Calculated properties

Cu3Co4Ni5 intermetallic (Pmm2) | TPSS | computed bandgap 0.00 eV
In2Ga2AsSb3 (R-3m) | HSE12s | computed bandgap 0.00 eV
LiZrCu4 intermetallic (F-43m) | mBEEF | computed bandgap 0.00 eV
ordered MgTe0.2Se0.8 (Immm), +2% (100) biaxial strain, out-of-plane dimension fixed | B3PW91 | computed bandgap 1.92 eV
hafnium tin vanadium sulfide Hf2SnV2S10 (P-3m1), in the unit cell of Hf2SnV2Se10 | HSEsol | computed bandgap 0.00 eV
zinc indium aluminum oxide Zn4InAlO7 (P63/mmc) | WC | computed bandgap 1.23 eV
V2MnPd9 intermetallic (P4/mmm), in the unit cell of Nb2MnPd9 | PBEsol | computed bandgap 0.00 eV
strontium gallium telluride Sr2GaTe4 (P21/m) | GAM | computed bandgap 0.00 eV
TaMnIr2 intermetallic (Pmmm), pressurized to 8 GPa | LDA (remark: not the ground state) | computed bandgap 0.00 eV
Cu2CrGeSe4 (I-42m), -1.5% (001) biaxial strain | PBEsol | computed bandgap 0.00 eV
lanthanum cadmium oxide La3CdO4 (Pm-3m) | HISS | computed bandgap 0.00 eV
CN2OSe2 (P212121), pressurized to 2 GPa | HSE06+D3(BJ) | computed bandgap 1.54 eV
Hf3Co4Al (R-3m) | PBEsol | computed bandgap 0.00 eV
Mg4Rh2IrAu (R-3m) | HSE06 | computed bandgap 0.00 eV
Mg2RhAl3 intermetallic (R-3m), pressurized to 5 GPa | HSE06 | computed bandgap 0.00 eV
FeCo2Ni9 intermetallic (P4/mmm), pressurized to 4 GPa | r2SCAN+rVV10 | computed bandgap 0.00 eV